DFT results

amorphous mixed oxide of indium, gallium and zinc in the atomic proportions 1:2:1, O atom (bonded to 1 In, 1 Ga and 1 Zn; 2.64 Å from the defect) at interstitial H (charge -1; as a hydroxyl; nearest metals In at 2.5 Å, Zn at 2.6 Å, In at 2.7 Å, In at 2.7 Å and Zn at 2.8 Å) / r²SCAN (remark: such values missed their lab check; a learned potential made the glass; it may ionize in a larger cell; metals trap two of the electrons, and in HSE06 such forms are almost never as stable as charge +1; includes a lasting rearrangement of the glass) / ¹⁷O quadrupolar coupling constant C_Q: 4.71 MHz / quadrupolar asymmetry parameter ηQ: 0.70
non-crystalline In-Ga oxide of metal composition In:Ga = 1:5, O atom (bonded to 1 In and 3 Ga; 3.86 Å from the defect) at an O vacancy holding two H (charge +2; as one H on metal and a hydroxyl; the missing O was bonded to 3 Ga; nearest metals Ga at 1.8 Å, Ga at 2.1 Å, Ga at 2.1 Å, Ga at 3.1 Å and Ga at 3.6 Å) / r²SCAN (remark: such values missed their lab check; a learned potential made the glass) / ¹⁷O quadrupolar coupling constant C_Q: 1.74 MHz / quadrupolar asymmetry parameter ηQ: 0.56
rutile GeO2, pair made of a W-on-Ge substitution and a Ge vacancy (W(Ge)–V(Ge)), in the energetically most favorable arrangement on its migration route / HSE (remark: not checked against measurements) / min eig(Pij), elastic dipole tensor, q = -2, EF − E_VBM = 0 (positive for expansion): 7.2 eV / middle principal elastic dipole moment at charge -2, Fermi level at VBM (sign convention: positive expands the crystal): 19.3 eV / largest principal elastic dipole component, q = -2, Fermi level referenced to and set at the VBM (positive sign for lattice dilation): 19.3 eV
Ta,N-codoped polar orthorhombic Hf0.5Zr0.5O2 (Pca2₁) with Ta on 12.5% of cation sites and N on 6.25% of anion sites, zero stress, single Hf14Zr14Ta4O60N4 SQS, lowest-energy unconstrained switching path found, 32 f.u. reversed / HSE06 on r2SCAN+rVV10 geometries (remark: not checked against measurements) / ferroelectric switching barrier: 64.1 meV per formula unit
amorphous mixed oxide of indium, gallium and zinc in the atomic proportions 1:3:6, O atom (bonded to 1 In, 1 Ga and 2 Zn; 3.75 Å from the defect) at interstitial H (charge -1; as a hydroxyl; nearest metals Zn at 2.5 Å, Zn at 2.6 Å, In at 2.7 Å, In at 2.8 Å and In at 3.1 Å) / r²SCAN (remark: such values missed their lab check; a learned potential made the glass; metals trap two of the electrons, and in HSE06 such forms are almost never as stable as charge +1) / ¹⁷O quadrupolar coupling constant C_Q: -1.61 MHz / quadrupolar asymmetry parameter ηQ: 0.69
reaction Ru(Me-amd)2(CO)2* → Ru(Me-amd)(CO)2* + Me-amd* on Al-terminated RuAl(100) precovered with 13.6 H per nm², 1.61 nm² cell, Me-amd: N,N'-dimethylacetamidinate / harmonic transition-state theory on r2SCAN+rVV10//rev-vdW-DF2 (remark: the same calculation in rev-vdW-DF2 missed its lab check on clean surfaces' barriers; the barrier may be far too high, as the path may not begin at the reactant's lowest pose; DFT didn't follow the whole path; may be too fast, as any rise to the separated fragments isn't counted) / log10 of the rate constant of the forward reaction in s⁻¹ at 200 °C: 0.1 / log10 of the rate constant of the forward reaction in s⁻¹ at 300 °C: 2.3 / log10 of the rate constant of the forward reaction in s⁻¹ at 400 °C: 3.9
initially bare m-WO3(001) at an oxygen replacement density of 5.5 nm⁻², with 2 Br taking the place of each O, removal of one surface atom as WO2Br2(g), in-plane supercell area: 1.08 nm2 / r2SCAN+rVV10 (remark: not checked against measurements; a rebuilt layer, which a real surface needn't reach; an upper bound) / energy of removal at the most favourable site found, using surface ligands where any are needed: 1.85 eV
zinc-blende ZnS (F-43m, no. 216), pair made of a Cl-on-S substitution and a Zn vacancy (Cl(S)–V(Zn)), charge -1, atom: Zn with 3 S at 2.30 to 2.32 Å and 1 Cl at 2.44 Å, 2.4 Å from the defect / HSE06 ΔSCF on r2SCAN geometries (remark: such values missed their lab check, which had only other elements) / Zn 2p binding energy shift with respect to the pristine bulk: 0.04 eV
elementary reaction ZrCl4(ads) + AlCl2(ads) → AlCl3(ads) + ZrCl3(ads) on the Al-terminated (110) surface of ZrAl3 (D0_23) / RPBE//rev-vdW-DF2 (remark: this method puts whole depositions too far uphill) / ΔE_rxn (species adsorbed separately): 0.43 eV
hydroxylated cubic bixbyite Y2O3(111) at a bridging OH coverage of 3.1 per nm², band of the umbrella of CH3 bonded to Si (3 modes per cell) at the reacting site after the step O-H* + SiMe3(NMe2) → O-SiMe3* + HNMe2, slab model with a cell area of 1.9 nm² / r2SCAN+rVV10 (remark: such values missed their lab check in r2SCAN+rVV10; the product may have lower forms) / harmonic vibrational frequency of the band's lowest mode: 1243 cm^-1 / max. harmonic freq. in the band: 1276 cm^-1 / harmonic frequency ω seen with the IR field perpendicular to the surface plane: 1264 cm^-1 / harmonic vibrational wavenumber for polarisation in the surface plane: 1252 cm^-1
MoSi2 (I4/mmm, no. 139), H interstitial migration, H in 2-fold Si coordination at the rate-determining saddle point for three-dimensional diffusion / r²SCAN / closest H-Si contact: 1.56 Å / H offset from the nearest ideal Si position: 1.31 Å / hydrogen hopping distance: 2.10 Å
atomic I adsorbed on Si-terminated MnP-type RhSi(011) (axes b < a < c) precovered with 4.4 PF3 per nm², periodic surface cell of 1.58 square nanometres / rev-vdW-DF2 / d_min(I–Si), adsorbate I to surface Si: 2.58 Å / d_min(I–Rh), adsorbate I to surface Rh: 3.07 Å
6-cation-layer free-standing (0001) slab of hexagonal wurtzite ZnO (P63mc), 2×2 lateral supercell (A = 36 Å²), F⁻ anions added on the positive polar face and H⁺ cations on the negative one, 1 per face / r2SCAN+rVV10 (remark: not checked against measurements) / cation sublattice layer spacing L1–L2 (L1 at the positive face of the polarization P): 2.503 Å / cation sublattice layer spacing L2–L3 (L1 at the positive face of the polarization P): 2.540 Å / cation sublattice layer spacing L3–L4 (L1 at the positive face of the polarization P): 2.546 Å / cation sublattice layer spacing L4–L5 (L1 at the positive face of the polarization P): 2.548 Å / cation sublattice layer spacing L5–L6 (L1 at the positive face of the polarization P): 2.552 Å
aqueous oxidation of the Si-H bond of Si(OSiH3)(SiH3)2-H (a cluster model of silicon's native oxide) by H2O2 with F⁻, +3 explicit H2O, [preassociated etchant] = 1 M, stepwise oxidation / LC-ωPBE-D3(BJ)/SMD//B3LYP-D4 (remark: this method missed its lab check) / activation free energy at 25 °C (largest rise from the reactants or any earlier minimum): 120.0 kJ/mol / lg(k/s⁻¹) per bond from Eyring theory at 25 °C and c(preassociated etchant) = 1 mol/L: -8.2
interstitial O atom in the vicinity of the a-Al2O3/a-SiO2 interface, 2.7 Å from interface 1 in a-Al2O3, coordinated by 1 Al and 1 Si in the 0 charge state and by 3 Al in the -2 charge state / HSE (remark: one site in one model; the defect moves or rebonds away from this site) / net spin moment of the cell at charge 0: 0.00 Bohr magnetons / d_min of the O atom (bond to Si, q = 0): 1.632 Å / IAO-based partial atomic charge on O at total charge 0: -0.91 e
a shorted capacitor of wurtzite Al0.67Sc0.33N (0001) between Co(0001) electrodes, 8 cation planes thick, ordered alloy with zigzag chains of the rarer cation, hcp Co strained to fit the film, abrupt single-domain model, at the interface that the polarization points away from / r2SCAN+rVV10 (remark: not checked against measurements; an electrode reconstructed) / number of contacts per unit area between film Sc and electrode Co atoms: 15.7 per nm² / shortest Sc(film)–Co(electrode) distance: 2.61 Å / ⟨d⟩ of Sc(film)–Co(electrode) contacts: 3.01 Å
CdS (F-43m), cleavage on the (110) plane, cut between atomic planes 2.08 Å apart, with Cd and S outermost on both sides / r²SCAN / tensile stress across the cleavage plane when rigidly opened by 1.05 Å: 7.49 GPa / tensile stress across the cleavage plane when rigidly opened by 1.4 Å: 5.14 GPa / tensile stress across the cleavage plane when rigidly opened by 1.9 Å: 2.70 GPa / tensile stress across the cleavage plane when rigidly opened by 2.6 Å: 1.02 GPa / tensile stress across the cleavage plane when rigidly opened by 3.6 Å: 0.25 GPa
Gd-doped antipolar orthorhombic Pbca Hf0.5Zr0.5O2 with 12.5% Gd on the cation sites and 3.12% charge-compensating O vacancies on the O sites, in-plane cell vectors of the polar phase's (111) plane scaled by +2% biaxial strain, own orientation of lowest energy, one special quasi-random Hf14Zr14Gd4O62 cell / HSE06 on r2SCAN+rVV10 geometries (remark: not checked against measurements; 4f levels left out) / calculated Eg (counting any defect levels): 5.35 eV
the reaction Ni(dmap)2* + H* → Ni(dmap)* + Hdmap* on Ni/Si-terminated NiSi(111), Hdmap: 1-dimethylamino-2-propanol, dmap: 1-dimethylamino-2-propoxide / rev-vdW-DF2 (remark: the saddle is only one stage's, and another may be higher; the barrier may be far too high, as the path may not begin at the reactant's lowest pose; DFT didn't follow the whole path) / ZPE correction to the forward barrier: -0.07 eV
adsorbate-free Al(111) surface, ordered monolayer of the amine C6H7N (R-NH2 → RNH2*, R = phenyl), coverage 4.84 molecules nm⁻², 2 per surface cell / optB88-vdW on rev-vdW-DF2 geometries (remark: not checked against measurements; a thicker slab binds a little more weakly; not every molecule is bonded to the surface) / monolayer formation energy per molecule from the uncoated substrate and the vapor (negative values favorable): -0.95 eV
monolayer of Al2SSe2 adopting the α-In2Se3 structure, layer sequence Se–Al–Se–Al–S from top to bottom, reference: polar form with bottom tetrahedral metal, AbCaB configuration with both cations octahedral and the middle anion centred, at its own equilibrium lattice constant / r2SCAN+rVV10 (remark: not checked against measurements) / energy difference ΔE with respect to the polar phase: 167.61 meV per 5-atom cell
Rh(EtCp)(cod) adsorbed on Rh(100), cod: 1,5-cyclooctadiene / rev-vdW-DF2 (remark: an adsorbed state has a lower form, perhaps behind a barrier) / d_min(C–Rh), adsorbate C to surface Rh: 2.16 Å / longest C-C bond length in the adsorbate: 1.54 Å / max. Rh-C bond length (adsorbate): 2.47 Å
4H-SiC (P6_3mc, no. 186), pair made of a Mg-on-Si substitution and a Mg-on-Si substitution (Mg(Si)–Mg(Si)), 4H polytype, charge -1, spin 3/2, on the hexagonal site of Si and the quasi-cubic site of Si, about C1 symmetry, nucleus: Si with 4 C at 1.81 to 1.89 Å, 3.89 Å from the atom with the most spin / HSE (remark: the isotropic part lacks core polarization) / weakest principal silicon-29 hyperfine coupling: 10.4 MHz / ²⁹Si principal hyperfine coupling constant (intermediate in magnitude): 11.6 MHz / ²⁹Si principal hyperfine coupling constant of largest magnitude: 11.9 MHz
reaction Cu(vtms)* → Cu* + vtms* on Cu(111), vtms: vinyltrimethylsilane, SiC5H12 / harmonic transition-state theory on r2SCAN+rVV10//rev-vdW-DF2 (remark: the same calculation in rev-vdW-DF2 missed its lab check on barriers; DFT didn't follow the whole path) / log10 of the rate constant of the forward reaction in s⁻¹ at 200 °C: 4.2 / log10 of the rate constant of the forward reaction in s⁻¹ at 300 °C: 5.7 / log10 of the rate constant of the forward reaction in s⁻¹ at 400 °C: 6.8 / log10 kb (s⁻¹ per site, unit coverages) at 300 °C: 12.1
theta-TaN (P-6m2), Co migration by the vacancy mechanism, path: the lowest for long-range travel within one plane, on Ta's site, paired with a vacancy of Ta / GGA-PBEsol (remark: a rival form or path lies close; a doubtful electronic state; not checked against measurements) / lowest eigenvalue of the saddle-point elastic dipole tensor relative to the orientation-averaged ground state (positive for lattice expansion): 0.0 eV / ΔP2 (ΔP1 ≤ ΔP2 ≤ ΔP3), principal values of the saddle-point elastic dipole minus the orientation-averaged ground-state dipole, positive = expansive: 4.1 eV / highest principal value of the activation elastic dipole tensor (saddle point minus orientation-averaged ground state, positive for expansion): 17.4 eV
Zn_4 supported on non-terminated Si(100) with a p(2×2) buckled-dimer structure, no reaction with the surface / r2SCAN+rVV10 (remark: this method missed its lab check) / energy of the non-flat (heaped or upright) geometry referenced to the flat-lying geometry: 0.77 eV
interstitial O near the HfO2/Si(001) interface, 0.7 Å into the Si from interface 1, the upper (001) face of Si against HfO2, bonded to 2 Hf + 1 Si at charge 0, bonded to 3 Hf at charge -2 / TASK (remark: one site in one model; one charge is only metastable; includes a wider rearrangement of the stack; the defect moves or rebonds away from this site; not converged with the cell's size; its depth differs with its charge; the same calculation in HSE06 missed its lab check) / ε(0/-2) − E_VBM, Si: 1.34 eV
a-ZrO2/a-Al2O3 stack, Zr atom (bonded to 1 H at 2.01 Å and 7 O at 2.08 to 2.48 Å; bonded to the added H; 4.9 Å into the amorphous ZrO2 from the interface) at interstitial H (charge -1; 5.2 Å into the amorphous ZrO2 from the interface) in a stack / PBEsol ΔSCF on HSE06 geometries (remark: atoms' shifts narrowly missed their lab check; one small model of the interface; includes a wider rearrangement of the stack) / Zr 3d binding energy shift with respect to the same atom without the defect: -0.29 eV / initial-state contribution to the Zr 3d core-level shift relative to the same atom without the defect: -0.15 eV / final-state component of the Zr 3d CLS vs. the same atom in the defect-free cell: -0.14 eV
non-crystalline In-Zn oxide of metal composition In:Zn = 5:1, O atom (bonded to 3 In and 1 Zn at 2.05 to 2.23 Å) (the lower in coupling of 2 such), melt-quench model no. 7, without defects / r2SCAN with semicore states (remark: such values missed their lab check; a learned potential made the glass) / ¹⁷O quadrupolar coupling constant C_Q: -2.15 MHz
the gas-phase dissociation Cu(nacnac)(PF3) → Cu(PF3) + nacnac, nacnac: N,N'-dimethyl-2,4-pentanediiminato / ωB97M-V//ωB97X-D3(BJ) (remark: not checked against measurements) / BDE at 0 K: 4.44 eV
diamond-cubic Ge (Fd-3m, no. 227), pair made of a vacancy and an interstitial F atom (V(Ge)–F(i)), at the measured lattice, charge -1, spin 1, about Cs symmetry, nucleus: Ge with 4 Ge at 2.45 to 2.47 Å, 4.17 Å from the atom with the most spin, mean of 2 alike / PBEsol on HSE06 geometries (remark: the ground state is unsure; probably depends on the cell's size; not a gapped ground state in this method; the isotropic part lacks core polarization) / isotropic ⁷³Ge hyperfine constant: -6.21 MHz / ⁷³Ge dipolar hyperfine constant T (A∥ = a_iso + 2T): -0.81 MHz
amorphous mixed oxide of indium, gallium and zinc in the atomic proportions 3:1:1, H atom (neighbours Zn at 1.64 Å (which has 4 O), In at 2.22 Å (5 O), In at 2.25 Å (5 O); nearest O at 2.40 and 2.48 Å) at an O vacancy with one H 2.9 Å away (charge -1; as H on metal; the missing O was bonded to 2 In, 1 Ga and 1 Zn; the metals nearest to the vacant site are Ga at 1.4 Å, In at 2.0 Å, In at 2.2 Å, Zn at 2.4 Å and Ga at 3.2 Å) / LAK on r2SCAN geometries (remark: such values missed their lab check, which had only other elements; a learned potential made the glass; the structure isn't a minimum in HSE06; it may ionize in a larger cell; metals trap two of the electrons, and in HSE06 such forms are almost never as stable as charge +1) / ²H C_Q: 0.055 MHz / quadrupolar asymmetry parameter ηQ: 0.40